Simulation summary

| crystal | space group | case | method | remark | result |
|---|---|---|---|---|---|
| Cd4SSe3 | C2/m | (010) surface, 9.8 Å film | r2SCAN meta-GGA | - | nearest-neighbor distance averaged over all atoms 2.694 Å; slab thickness between the outermost nuclei 8.072 Å; shortest nearest-neighbor distance 2.619 Å |
| TaRh5Ga4 | P4/mmm | (110) surface, 8.3 Å film | r2SCAN meta-GGA | - | nearest-neighbor distance averaged over all atoms 2.567 Å; slab thickness between the outermost nuclei 6.650 Å; shortest nearest-neighbor distance 2.500 Å |
| Rh₄Zn₃Sb(100) surface | I4/mmm, no. 139 | d_slab = 6.5 Å | r2SCAN meta-GGA | - | nearest-neighbor distance averaged over all atoms 2.568 Å; slab thickness between the outermost nuclei 4.639 Å; shortest nearest-neighbor distance 2.526 Å |
| Pt₃S₂Te₄ | - | ultrathin sheet | r2SCAN meta-GGA | - | nearest-neighbor distance averaged over all atoms 2.527 Å; thickness between the outermost atoms 3.320 Å; lattice constant a 3.816 Å; b-axis lattice constant 19.77 Å; average distance d_avg from Te to the 3 nearest atoms 2.674 Å |
| BaLaNO(100) surface | Pca2₁, no. 29 | d_slab = 7.4 Å | HSE06 hybrid DFT | - | nearest-neighbor distance averaged over all atoms 2.323 Å; slab thickness between the outermost nuclei 5.016 Å; shortest nearest-neighbor distance 2.161 Å |
| SrPt₂SnAs(010) surface | P2₁/m, no. 11 | d_slab = 4.5 Å | r2SCAN meta-GGA | - | nearest-neighbor distance averaged over all atoms 2.636 Å; slab thickness between the outermost nuclei 2.599 Å; shortest nearest-neighbor distance 2.480 Å |
| V₂O₃ (vanadium(III) oxide) | C2/m, no. 12 | (100) face, d_slab = 9.9 Å | r2SCAN meta-GGA | - | nearest-neighbor distance averaged over all atoms 1.901 Å; slab thickness between the outermost nuclei 9.238 Å; shortest nearest-neighbor distance 1.772 Å |
| GdScO₃ (gadolinium scandate) | P2₁/m, no. 11 | (001) face, d_slab = 12.0 Å | GGA-PBEsol | - | nearest-neighbor distance averaged over all atoms 2.078 Å; slab thickness between the outermost nuclei 10.23 Å; shortest nearest-neighbor distance 1.974 Å |
| Mg₄MnSTe₄(100) surface | I4̄, no. 82 | d_slab = 19.7 Å | GGA-PBEsol | - | nearest-neighbor distance averaged over all atoms 2.588 Å; slab thickness between the outermost nuclei 18.67 Å; shortest nearest-neighbor distance 2.459 Å |
| InAl₄As₃Sb₂(010) surface | Imm2, no. 44 | d_slab = 8.4 Å | HSE06 hybrid DFT | - | nearest-neighbor distance averaged over all atoms 2.527 Å; slab thickness between the outermost nuclei 7.131 Å; shortest nearest-neighbor distance 2.422 Å |
| CaAg4ZnGa2 | R-3m | (10-10) surface, 3.9 Å film | GGA-PBEsol | - | nearest-neighbor distance averaged over all atoms 2.638 Å; slab thickness between the outermost nuclei 3.527 Å; shortest nearest-neighbor distance 2.503 Å |
| Cs₂NaTiCl₆(110) surface | Fm3̄m, no. 225 | d_slab = 14.6 Å | r2SCAN meta-GGA | - | nearest-neighbor distance averaged over all atoms 2.687 Å; slab thickness between the outermost nuclei 14.40 Å; shortest nearest-neighbor distance 2.337 Å |
| CaNi₂P₄(100) surface | Fddd, no. 70 | d_slab = 6.4 Å | r2SCAN meta-GGA | - | nearest-neighbor distance averaged over all atoms 2.263 Å; slab thickness between the outermost nuclei 5.686 Å; shortest nearest-neighbor distance 2.116 Å |
| LaNb₂Al₄(100) surface | I4/mmm, no. 139 | d_slab = 14.0 Å | r2SCAN meta-GGA | - | nearest-neighbor distance averaged over all atoms 2.756 Å; slab thickness between the outermost nuclei 13.11 Å; shortest nearest-neighbor distance 2.653 Å |
| alpha-tellurium dioxide(100) surface | P4₁2₁2, no. 92 | d_slab = 9.7 Å | HSE06 hybrid DFT | - | nearest-neighbor distance averaged over all atoms 1.851 Å; slab thickness between the outermost nuclei 9.127 Å; shortest nearest-neighbor distance 1.793 Å |
| Nb₆PtGa(100) surface | I4/mmm, no. 139 | d_slab = 11.9 Å | r2SCAN meta-GGA | - | nearest-neighbor distance averaged over all atoms 2.744 Å; slab thickness between the outermost nuclei 10.28 Å; shortest nearest-neighbor distance 2.695 Å |
| Y₃Pt₂Ni(100) surface | P2₁/m, no. 11 | d_slab = 10.9 Å | r2SCAN meta-GGA | - | nearest-neighbor distance averaged over all atoms 2.772 Å; slab thickness between the outermost nuclei 9.821 Å; shortest nearest-neighbor distance 2.647 Å |
| CdZn₄Se₂Te₃(112̄0) surface | R3m, no. 160 | d_slab = 4.2 Å | HSE06 hybrid DFT | - | nearest-neighbor distance averaged over all atoms 2.505 Å; slab thickness between the outermost nuclei 3.067 Å; shortest nearest-neighbor distance 2.383 Å |
| NiSbS (nickel antimony sulfide) | P2₁3, no. 198 | (001) face, d_slab = 5.9 Å | r2SCAN meta-GGA | - | nearest-neighbor distance averaged over all atoms 2.340 Å; slab thickness between the outermost nuclei 4.482 Å; shortest nearest-neighbor distance 2.217 Å |
| WMnFeAl(110) surface | F4̄3m, no. 216 | d_slab = 10.3 Å | GGA-PBEsol | - | nearest-neighbor distance averaged over all atoms 2.464 Å; slab thickness between the outermost nuclei 8.571 Å; shortest nearest-neighbor distance 2.414 Å |
| V₈Cr(101) surface | I4/mmm, no. 139 | d_slab = 11.1 Å | r2SCAN meta-GGA | - | nearest-neighbor distance averaged over all atoms 2.426 Å; slab thickness between the outermost nuclei 9.886 Å; shortest nearest-neighbor distance 2.348 Å |
| Hf₅RuRh₄(110) surface | P4/mmm, no. 123 | d_slab = 7.0 Å | r2SCAN meta-GGA | - | nearest-neighbor distance averaged over all atoms 2.717 Å; slab thickness between the outermost nuclei 4.728 Å; shortest nearest-neighbor distance 2.631 Å |
| AgInBi(110) surface | F4̄3m, no. 216 | d_slab = 12.0 Å | r2SCAN meta-GGA | - | nearest-neighbor distance averaged over all atoms 2.914 Å; slab thickness between the outermost nuclei 9.974 Å; shortest nearest-neighbor distance 2.806 Å |
| MnRuNiAl(110) surface | F4̄3m, no. 216 | d_slab = 4.1 Å | r2SCAN meta-GGA | - | nearest-neighbor distance averaged over all atoms 2.477 Å; slab thickness between the outermost nuclei 2.243 Å; shortest nearest-neighbor distance 2.462 Å |
| BaSrF₂(112̄0) surface | R3̄m, no. 166 | d_slab = 11.0 Å | r2SCAN meta-GGA | - | nearest-neighbor distance averaged over all atoms 2.459 Å; slab thickness between the outermost nuclei 8.902 Å; shortest nearest-neighbor distance 2.358 Å |
| FePd₈(100) surface | I4/mmm, no. 139 | d_slab = 8.2 Å | r2SCAN meta-GGA | - | nearest-neighbor distance averaged over all atoms 2.671 Å; slab thickness between the outermost nuclei 6.734 Å; shortest nearest-neighbor distance 2.625 Å |
| Zr2MoGe2 | P4/mbm | (100) surface, 13.6 Å film | r2SCAN meta-GGA | - | nearest-neighbor distance averaged over all atoms 2.649 Å; slab thickness between the outermost nuclei 12.51 Å; shortest nearest-neighbor distance 2.544 Å |
| Ca₂BiAs(110) surface | P4/mmm, no. 123 | d_slab = 7.5 Å | r2SCAN meta-GGA | - | nearest-neighbor distance averaged over all atoms 3.148 Å; slab thickness between the outermost nuclei 5.544 Å; shortest nearest-neighbor distance 3.038 Å |
| AgSn₂Bi(010) surface | P2₁/m, no. 11 | d_slab = 13.0 Å | GGA-PBEsol | - | nearest-neighbor distance averaged over all atoms 2.902 Å; slab thickness between the outermost nuclei 11.43 Å; shortest nearest-neighbor distance 2.795 Å |
| NpAl4 | Imma | (100) surface, 4.4 Å film | GGA-PBEsol | not the ground state | nearest-neighbor distance averaged over all atoms 2.797 Å; slab thickness between the outermost nuclei 2.424 Å; shortest nearest-neighbor distance 2.737 Å |
| Mg₃Y₃CuGe₂(101̄0) surface | P6̄2m, no. 189 | d_slab = 18.6 Å | r2SCAN meta-GGA | - | nearest-neighbor distance averaged over all atoms 2.824 Å; slab thickness between the outermost nuclei 17.50 Å; shortest nearest-neighbor distance 2.717 Å |
| MnFe₅Ni₄(110) surface | P4mm, no. 99 | d_slab = 5.2 Å | GGA-PBEsol | - | nearest-neighbor distance averaged over all atoms 2.428 Å; slab thickness between the outermost nuclei 4.090 Å; shortest nearest-neighbor distance 2.386 Å |